Computed values

With DFT-r2SCAN, we obtain for S diffusion along the Σ9 (221)[1-10] symmetric tilt grain boundary in fcc Cu (remark: this method missed its lab check) a migration energy of the S–vacancy pair on Cu sites along [1-10] of 0.31 eV, a migration energy of the S–vacancy pair on Cu sites along [11-4] of 0.63 eV, an E_m of the S interstitial/interstitialcy along [1-10] of 0.50 eV and an E_m of the S interstitial/interstitialcy along [11-4] of 0.99 eV.